DFT results

* MnCo2Ga5 [R-3m]: DFT (r2SCAN) density 7.20 g/cm3, energy above the lowest-energy combination of other phases 110 meV/atom, E_coh 3.46 eV atom⁻¹, DOS at the Fermi level 0.61 per eV per atom
* Cu5Si2S [P-1]: DFT (r2SCAN) density 5.86 g/cm3, energy above the lowest-energy combination of other phases 53 meV/atom, E_coh 4.12 eV atom⁻¹, DOS at the Fermi level 0.22 per eV per atom
* Fe2Al2Si3 [P42]: DFT (r2SCAN) density 4.18 g/cm3, energy above the lowest-energy combination of other phases 84 meV/atom, E_coh 4.53 eV atom⁻¹, DOS at the Fermi level 0.11 per eV per atom
* Hf7Ta7O12H10 [P-4m2]: r2SCAN+rVV10 density 12.26 g/cm3, energy above the lowest-energy combination of other phases 75 meV/atom, E_coh 6.51 eV atom⁻¹, DOS at the Fermi level 0.12 per eV per atom
* CrHfO5 [P4/n]: r2SCAN+rVV10 density 5.58 g/cm3, E_coh 6.09 eV atom⁻¹
* MnO3 [R-3c]: DFT (r2SCAN) density 4.49 g/cm3, energy above the lowest-energy combination of other phases 516 meV/atom, E_coh 3.91 eV atom⁻¹, DOS at the Fermi level 0.27 per eV per atom
* Cr3VS8 [P63/mmc]: DFT (r2SCAN) density 3.55 g/cm3, energy above the lowest-energy combination of other phases 148 meV/atom, E_coh 4.01 eV atom⁻¹
* HfMo3O6 [R-3]: DFT (r2SCAN) density 7.03 g/cm3, energy above the lowest-energy combination of other phases 110 meV/atom
* Au6AlSi [P-1]: DFT (r2SCAN) density 14.16 g/cm3, energy above the lowest-energy combination of other phases 2 meV/atom, E_coh 3.74 eV atom⁻¹, DOS at the Fermi level 0.24 per eV per atom
* Zn3Be3Se4S2 [I-42d]: DFT (r2SCAN) density 4.45 g/cm3, energy above the lowest-energy combination of other phases 47 meV/atom, E_coh 3.60 eV atom⁻¹
* Sc2MnAlBi [P-6m2]: r2SCAN+rVV10 density 5.68 g/cm3, energy above the lowest-energy combination of other phases 151 meV/atom, E_coh 4.08 eV atom⁻¹, DOS at the Fermi level 0.40 per eV per atom
* CoNi [Fd-3m]: DFT (r2SCAN) density 9.21 g/cm3, energy above the lowest-energy combination of other phases 43 meV/atom, E_coh 4.67 eV atom⁻¹, DOS at the Fermi level 0.98 per eV per atom
* TmCrGe [Imma]: DFT (r2SCAN) density 8.54 g/cm3, energy above the lowest-energy combination of other phases 54 meV/atom, DOS at the Fermi level 0.39 per eV per atom
* Ni6AlSi [Fm-3m]: DFT (r2SCAN) density 7.93 g/cm3, energy above the lowest-energy combination of other phases 10 meV/atom, E_coh 4.94 eV atom⁻¹, DOS at the Fermi level 0.67 per eV per atom
* V5Ru2Pt3 [Cmmm]: DFT (r2SCAN) density 12.38 g/cm3, energy above the lowest-energy combination of other phases 43 meV/atom, E_coh 5.79 eV atom⁻¹, DOS at the Fermi level 0.49 per eV per atom
* YRh3In2 [P-3m1]: DFT (r2SCAN) density 9.94 g/cm3, energy above the lowest-energy combination of other phases 11 meV/atom, E_coh 4.92 eV atom⁻¹, DOS at the Fermi level 0.30 per eV per atom
* BiFeInTe4 [P3m1]: r2SCAN+rVV10 density 6.64 g/cm3, energy above the lowest-energy combination of other phases 66 meV/atom, E_coh 3.09 eV atom⁻¹
* GdTi4Fe5 [P4/mmm]: DFT (r2SCAN) density 6.95 g/cm3, energy above the lowest-energy combination of other phases 128 meV/atom, E_coh 4.68 eV atom⁻¹, DOS at the Fermi level 0.85 per eV per atom
* NaAg2Cu2Fe5Se10 [P222]: DFT (r2SCAN) density 4.64 g/cm3, energy above the lowest-energy combination of other phases 18 meV/atom, E_coh 3.59 eV atom⁻¹
* FeIn4Si5 [C2/m]: DFT (r2SCAN) density 5.22 g/cm3, E_coh 3.78 eV atom⁻¹, DOS at the Fermi level 0.33 per eV per atom
* Ti2Au5As2 [Pc]: r2SCAN+rVV10 density 13.04 g/cm3, energy above the lowest-energy combination of other phases 54 meV/atom, E_coh 4.32 eV atom⁻¹, DOS at the Fermi level 0.39 per eV per atom
* TlGaAs2 [I-42d]: r2SCAN+rVV10 density 6.77 g/cm3, energy above the lowest-energy combination of other phases 65 meV/atom, E_coh 3.04 eV atom⁻¹, DOS at the Fermi level 0.00 per eV per atom
* ScTa3Fe6Co2 [P3m1]: DFT (r2SCAN) density 10.59 g/cm3, E_coh 5.55 eV atom⁻¹, DOS at the Fermi level 0.877 per eV per atom
* PtGa2SiS6 [Pmn21]: r2SCAN+rVV10 density 4.21 g/cm3, energy above the lowest-energy combination of other phases 51 meV/atom, E_coh 4.23 eV atom⁻¹